Computed values

[r2SCAN+rVV10] a bilayer of ZrSSe (Se-Zr-S from the bottom) on ZrSe2 sliding from AbC AcB to AbC BaC stacking, sites lettered from the bottom, anions in capitals, strained to a common lattice (remark: not checked against measurements): Eb (AbC AcB stacking) = 16.63 meV/Å², sliding barrier out of AbC AcB stacking = 13.93 meV per unit cell, area-normalized sliding barrier from AbC AcB stacking = 1.137 meV/Å², sliding barrier out of AbC BaC stacking = 12.32 meV per unit cell, maximum restoring shear stress for interlayer sliding away from AbC AcB stacking = 258 MPa
[LDA] a parallel bilayer of GaSe-type AlS on GaS sliding from AbbA BccB to AbbA CaaC stacking, sites lettered from the bottom, anions in capitals, strained to a common lattice (remark: not checked against measurements; the LDA lacks long-range dispersion): interlayer binding energy (in AbbA CaaC stacking) = 8.25 meV/Å²